We ran r2SCAN meta-GGA on tetragonal germanium dioxide (+2.4% uniaxial strain along [110], other dimensions held) and found that its elastic strain energy is 7.661 meV/atom and its stress along the uniaxial loading direction (positive for tension) is 11.21 GPa.
We ran MACE-MPA-0 (machine-learned potential) on paramontroseite vanadium dioxide (+2% biaxial strain in the (001) plane, other dimensions held) (remark: doubtful: it relaxed to a cell whose proportions differ from the given one's by over 8%) and found that its elastic strain energy is 10.28 meV/atom and its mean in-plane stress (negative in compression) is 6.964 GPa.
When germanium nitride in P31c (+2.4% uniaxial strain along [11-20]) is calculated with r²SCAN+D3(BJ), the elastic strain energy is 5.638 meV/atom and the stress along the uniaxial loading direction (positive for tension) is 6.158 GPa.
We ran DFT (PBEsol) on B4PAsSb2 in Amm2 (-0.75% biaxial strain in the (010) plane) and found that its elastic strain energy is 1.733 meV/atom and its mean in-plane stress (negative in compression) is -2.420 GPa.
We ran DFT-LDA on 1T-hafnium diselenide (-3.6% biaxial strain in the (0001) plane, other dimensions held) and found that its elastic strain energy is 29.14 meV/atom and its mean in-plane stress (negative in compression) is -5.648 GPa.
When Sr2RuH6 in Fm-3m (+1% biaxial strain in the (001) plane) is calculated with r²SCAN+D3(BJ)-ATM, the elastic strain energy is 0.924 meV/atom and the mean in-plane stress (negative in compression) is 1.219 GPa.
We ran DFT (PBEsol) on Sr2CaPbTe4 in P2/m (+0.5% uniaxial strain along [001]) and found that its elastic strain energy is 0.121 meV/atom and its stress along the uniaxial loading direction (positive for tension) is 0.226 GPa.
When CaMgS2 in P4/mmm (+3.6% biaxial strain in the (001) plane) is calculated with DFT-LDA, the elastic strain energy is 23.47 meV/atom and the mean in-plane stress (negative in compression) is 5.063 GPa.
When BaPt2As in I-42d (-3% uniaxial strain along [110], other dimensions held) is calculated with DFT-LDA (remark: doubtful), the elastic strain energy is 7.603 meV/atom.
When AcSCl in F-43m (+1% biaxial strain in the (111) plane, other dimensions held) is calculated with BEEF-vdW, the elastic strain energy is 1.920 meV/atom and the mean in-plane stress (negative in compression) is 1.123 GPa.
When Sc2Se3 in Pnma (+4.5% biaxial strain in the (001) plane, other dimensions held) is calculated with vdW-DF3-opt1, the elastic strain energy is 44.12 meV/atom and the mean in-plane stress (negative in compression) is 6.969 GPa.
When Pb2Sn2SSe3 in Pmm2 (-1.5% uniaxial strain along [010]) is calculated with r2SCAN meta-GGA, the elastic strain energy is 2.652 meV/atom and the stress along the uniaxial loading direction (positive for tension) is -2.088 GPa.
We ran N12 on CdHgSeTe in Pm (-0.8% uniaxial strain along [001]) and found that its elastic strain energy is 0.287 meV/atom and its stress along the uniaxial loading direction (positive for tension) is -0.307 GPa.
When AlSb in P63/mmc (-1% biaxial strain in the (0001) plane) is calculated with DFT-LDA (remark: doubtful), the elastic strain energy is 0.871 meV/atom.
When aluminum phosphide in P4_2/mnm (-1.5% uniaxial strain along [001]) is calculated with GFN1-xTB (tight binding), the elastic strain energy is 1.632 meV/atom and the stress along the uniaxial loading direction (positive for tension) is -1.588 GPa.
We ran optB88-vdW on In2Ti2O7 in C2/m (-1% biaxial strain in the (001) plane) and found that its elastic strain energy is 1.661 meV/atom and its mean in-plane stress (negative in compression) is -1.909 GPa.
When Mg2Hg2Se3Te in P3m1 (+2% biaxial strain in the (0001) plane) is calculated with r2SCAN meta-GGA, the elastic strain energy is 5.631 meV/atom and the mean in-plane stress (negative in compression) is 1.495 GPa.
When BaLuO6I in P312 (+3% biaxial strain in the (0001) plane, other dimensions held) is calculated with MACE-MPA-0 (machine-learned potential), the elastic strain energy is 20.41 meV/atom and the mean in-plane stress (negative in compression) is 6.012 GPa.
We ran r2SCAN meta-GGA on Ga2AlInAs3Sb in Cm (+2% biaxial strain in the (100) plane) and found that its elastic strain energy is 8.857 meV/atom and its mean in-plane stress (negative in compression) is 2.677 GPa.
We ran PET-OMAD-S+D3(BJ) (machine-learned potential) on tellurium dioxide in C2 (+1.5% biaxial strain in the (100) plane) (remark: doubtful: it relaxed to a cell whose proportions differ from the given one's by over 8%) and found that its elastic strain energy is 1.571 meV/atom and its mean in-plane stress (negative in compression) is 1.177 GPa.
When ThTeF2 in Pmmn (-2.4% uniaxial strain along [001], other dimensions held) is calculated with OFR2, the elastic strain energy is 5.109 meV/atom and the stress along the uniaxial loading direction (positive for tension) is -3.397 GPa.
When Ge2Si in I-4m2 (+4.5% shear strain between [001] and [110]) is calculated with GFN1-xTB (tight binding), the elastic strain energy is 6.755 meV/atom and the τ is 2.020 GPa.
We ran DFT (PBEsol) on Cu2CdSiSSe3 in Cm (+0.8% uniaxial strain along [100]) and found that its elastic strain energy is 0.311 meV/atom and its stress along the uniaxial loading direction (positive for tension) is 0.591 GPa.
When ordered Mo0.75W0.25O3 in Cm (+2.4% biaxial strain in the (001) plane) is calculated with DFT (PBEsol), the elastic strain energy is 5.499 meV/atom.
We ran rigid-ion Morse (force field) on Mg3ZnO4 in Pmm2 (-1.5% biaxial strain in the (001) plane) and found that its elastic strain energy is 2.373 meV/atom and its mean in-plane stress (negative in compression) is -2.335 GPa.
We ran PET-OMAD-S (machine-learned potential) on CrB-type VB in Cmcm (-2.4% uniaxial strain along [010], other dimensions held) and found that its elastic strain energy is 9.706 meV/atom and its stress along the uniaxial loading direction (positive for tension) is -15.24 GPa.
When zinc-blende boron phosphide (+2% uniaxial strain along [110], other dimensions held) is calculated with r2SCAN meta-GGA, the elastic strain energy is 5.676 meV/atom and the stress along the uniaxial loading direction (positive for tension) is 7.862 GPa.
When Mg5S3SeTe in Imm2 (+4.5% shear strain between [100] and [010]) is calculated with r2SCAN meta-GGA, the elastic strain energy is 1.964 meV/atom and the τ is 0.553 GPa.
We ran PET-MAD-S 1.6 (machine-learned potential) on CaZn2P2 in P-3m1 (+4.5% uniaxial strain along [11-20]) and found that its elastic strain energy is 14.33 meV/atom and its stress along the uniaxial loading direction (positive for tension) is 5.241 GPa.
We ran DFT (PBEsol) on MgGa2Se2Te2 in C2 (+1% biaxial strain in the (100) plane) and found that its elastic strain energy is 0.839 meV/atom and its mean in-plane stress (negative in compression) is 0.468 GPa.
We ran DFT (PBEsol) on Rb2AsOF5 in I4mm (-1% biaxial strain in the (110) plane) and found that its elastic strain energy is 0.309 meV/atom and its mean in-plane stress (negative in compression) is -0.284 GPa.
When GeBi2Te4 in R-3m (-3.6% uniaxial strain along [1-100]) is calculated with DFT-LDA, the elastic strain energy is 7.708 meV/atom and the stress along the uniaxial loading direction (positive for tension) is -2.156 GPa.